First-principles data

ZnInAsSe in R3m by r2SCAN+rVV10 → mean Bader basin volume (Zn) 15.9 Å³, mean Bader basin volume (In) 22.1 Å³, mean Bader basin volume (As) 30.7 Å³, mean Bader basin volume (Se) 33.3 Å³
CsBa2Mn2F11 in I4/mmm by r2SCAN+U → mean Bader basin volume (Cs) 37.4 Å³, mean Bader basin volume (Ba) 22.6 Å³, mean Bader basin volume (Mn) 7.5 Å³, mean Bader basin volume (F) 15.0 Å³